Calculated properties

substrate-free Hf0.5Zr0.5O2 film 6 cation layers thick, cut parallel to the (001) plane of the monoclinic P21/c crystal, layered order with Hf and Zr each on every other plane, no surface passivation by r2SCAN+rVV10 (remark: not checked against measurements) → surface stress σs parallel to the 5.11 Å side of the cell (+ tensile, − compressive) 2.92 N/m, surface stress f⊥ (perpendicular to the 5.11 Å cell edge, positive for tension) 4.26 N/m, magnitude of the surface shear stress along the 5.11 Å cell edge 5.48 N/m